First-principles data

| crystal | system | theory | remark | result |
|---|---|---|---|---|
| Si3N4(0001) (β phase, NH2: 6.0 nm⁻², NH: 6.0 nm⁻²) | N atom (in ClH7HfN3Si; bonded to H, Si and Hf) of the adsorbed product of the step Hf-N-H* + SiH2Cl2 → Hf-N-SiH2Cl* + HCl (earlier: HfCl4 binds at N-H and loses Cl as HCl, then NH3 replaces the grafted group's Cl with NH2, releasing HCl (three times)), surface coverage 0.67 nm⁻² | r²SCAN+rVV10 | the product may have lower forms | bonded N–H distance 1.01 Å; bonded N–Si distance 1.72 Å; bonded N–Hf distance 2.07 Å; height along the surface normal, measured from the adsorbate-free slab's topmost heavy atom 1.8 Å |
| SiO2 (amorphous, 4.1 surface OH per nm²) | N atom (in a molecule with no bond to the surface; bonded to 2 H and C; accepting an H bond from O) of intact adsorbed (3-aminopropyl)triethoxysilane, surface coverage 0.69 nm⁻² | r²SCAN+rVV10 | one small patch, and a learned potential made the glass; the surface is metastable, as it has a lower form | bonded N–H distance 1.02 Å; bonded N–C distance 1.47 Å; d(H···A) of the H-bond accepted from O 1.51 Å; height along the surface normal, measured from the adsorbate-free slab's topmost heavy atom -0.4 Å |